{"compound": "C7H2Ag2O6", "space_group": "C2/c", "system": "electrons", "method": "r²SCAN+SOC", "remark": "The electrons are so heavy that they may hop rather than move in bands, which the calculation assumes", "(S²σ/τ)_max at T = 900 K [×10¹⁰ W/(m K² s)]": 9.7}
{"compound": "TiGeO4", "space_group": "Cmmm", "system": "Sb replacing Ge (SbGe)", "method": "DD-RSH-CAM", "remark": "further charges may be stable", "donor level (+/0) below E_c [eV]": 0.19}
{"compound": "KAu(N3)4", "space_group": "C2/c", "system": "197Au Mössbauer spectrum", "method": "r²SCAN", "Au quadrupole splitting [mm/s]": 1.97, "Au-site V_zz [×10²¹ V/m²]": 18.5, "Au-site field-gradient asymmetry parameter": 0.05}
{"compound": "zircon-type ScVO4", "system": "Cl replacing O (Cl(O)), in the growth environment that most promotes this defect", "method": "r²SCAN with HSE06 band edges", "remark": "further charges may be stable", "formation energy at the VBM for charge state +1 [eV]": -0.83}
{"compound": "KAuC2", "space_group": "P4/mmm", "method": "r²SCAN shifted to the HSE06 gap", "Abbe number (ν_d)": 9.6}
{"compound": "Pd2AuIn", "space_group": "Pmma", "method": "r²SCAN", "Au-site V_zz [×10²¹ V/m²]": -4.72, "Au-site field-gradient asymmetry parameter": 0.94, "Au quadrupolar coupling constant C_Q (absolute value) [MHz]": 62.4, "highest ν_NQR(Au) [MHz]": 35.5}
{"compound": "RhPtBi2", "space_group": "P-3m1", "method": "r²SCAN", "Pt-site V_zz [×10²¹ V/m²]": -13.9, "Pt-site field-gradient asymmetry parameter": 0.00}
{"compound": "BaAgAuGeSe4", "space_group": "C2", "method": "r²SCAN+rVV10", "square root of the per-axis mean-square displacement (MSD) of Ag at 298 K [Å]": 0.180, "square root of the per-axis mean-square displacement (MSD) of Ba at 298 K [Å]": 0.133, "square root of the per-axis mean-square displacement (MSD) of Au at 298 K [Å]": 0.149, "square root of the per-axis mean-square displacement (MSD) of Ge at 298 K [Å]": 0.112, "square root of the per-axis mean-square displacement (MSD) of Se at 298 K [Å]": 0.128}
{"compound": "Pd2SeBr2", "space_group": "I41/amd", "method": "r²SCAN+rVV10 shifted to the HSE06 gap", "direct-transition absorption coefficient α(589 nm) [per μm]": 1.7}
{"compound": "ZrGa/InGaAs2(001) Schottky junction", "method": "r²SCAN", "interfacial energy σ [J/m²]": -0.64}
{"compound": "Ruddlesden-Popper Sr2HfO4", "space_group": "I4/mmm", "system": "Al replacing Hf (AlHf), in the growth environment that most promotes this defect", "method": "r²SCAN with HSE06 band edges", "remark": "further charges may be stable; The perfect crystal gains by a distortion that a defect or a carrier set off in another calculation, so it is probably unstable at 0 K, and these numbers are for the undistorted form", "ΔH_f (E_F = E_VBM + E_g/2) [eV]": -0.68}
{"compound": "WPt2Au", "space_group": "P4/mmm", "system": "Mössbauer signal from 197Au nuclei", "method": "r²SCAN", "Au quadrupole splitting [mm/s]": 1.20, "Au-site V_zz [×10²¹ V/m²]": 11.3, "Au-site field-gradient asymmetry parameter": 0.00}
{"compound": "Sr2Bi2O7", "space_group": "Imma", "system": "W replacing Bi (WBi), 4d position, fractional coordinates 0.25, 0.25, 0.75", "method": "r²SCAN with HSE06 band edges", "remark": "further charges may be stable", "donor level (+/0) above E_v [eV]": 1.66, "donor level (+/0) below E_c [eV]": 0.01}
{"compound": "Bi2TeI", "space_group": "R-3m", "method": "r²SCAN+SOC", "remark": "The undoped crystal's own electrons and holes change the coefficient by 10 μV/K or more up to 10²⁰ per cm³ at 300 K, up to 10²⁰ at 600 K and up to 10²¹ at 900 K, and the second set's often at heavier doping and lower temperature too. Those values, of which some even have their sign reversed, hang on the overlap, and on giving electrons and holes the same relaxation time. r2SCAN can close a real gap. HSE06 gives these bands no gap", "ratio of c-axis electrical conductivity to relaxation time at 300 K without doping [×10¹⁸ per Ω m s]": 1.1, "ratio of c-axis electrical conductivity to relaxation time at 600 K without doping [×10¹⁸ per Ω m s]": 1.6, "ratio of c-axis electrical conductivity to relaxation time at 900 K without doping [×10¹⁸ per Ω m s]": 2.3}
{"compound": "Sr2EuAsCl3", "space_group": "P4/mmm", "method": "r²SCAN+SOC", "orbital magnetic moment of europium with spins along c [μ_B]": -0.003, "Eu orbital moment for magnetization along the a axis [μ_B]": -0.022}
{"compound": "ZnAu2F8", "space_group": "P21/c", "system": "H at an interstitial site (H(i))", "method": "r²SCAN with HSE06 band edges", "acceptor level (0/−) below E_c [eV]": 0.40}
{"compound": "BaPt3Al2", "space_group": "P6/mmm", "method": "r²SCAN", "Pt-site V_zz [×10²¹ V/m²]": -8.15, "Pt-site field-gradient asymmetry parameter": 0.74}
{"compound": "Cs3K2AuSb2", "space_group": "R-3m", "method": "r²SCAN+rVV10", "Au quadrupolar coupling constant C_Q (absolute value) [MHz]": 699, "highest ν_NQR(Au) [MHz]": 350}
{"compound": "Mn2FeGa", "space_group": "Imm2", "method": "r²SCAN", "formation energy from the elements [eV atom⁻¹]": -0.13}
{"compound": "K3Li2TlF9", "space_group": "P-3m1", "method": "HSE06", "calculated energy gap [eV]": 0.26}
{"compound": "Sr3Fe(CN)3", "space_group": "P-3", "method": "HSE06", "calculated energy gap [eV]": 0.87}
{"compound": "Mg2Co3Sn", "space_group": "P63/mmc", "method": "r²SCAN+SOC", "orbital magnetic moment of tin with spins along c [μ_B]": -0.006, "Sn orbital moment for magnetization along the a axis [μ_B]": 0.000}
{"compound": "Ni3Te2", "space_group": "P21/m", "method": "r²SCAN", "width of the hyperbolic frequency range [eV]": 0.00}
{"compound": "CaIr2Zn4", "space_group": "I4/mmm", "method": "r²SCAN", "Ir-site V_zz [×10²¹ V/m²]": -32.3, "Ir-site field-gradient asymmetry parameter": 0.00}